Simulation summary

| Crystal | Case | Method | Remark | Total IR intensity of their stretching modes before the reaction step (electric field normal to the surface) [km/mol] |
|---|---|---|---|---|
| α-cristobalite SiO2(101) with 4.9 single silanols per nm² | those unreacted O-H bonds that were held in place (4 per cell) around the step O-H* + SiMe2(NMe2)2 → O-SiMe(NMe2)2* + CH4, 1.6 nm² cell | finite-field PBEsol | not checked against measurements; each bond is taken as a local mode | 24 |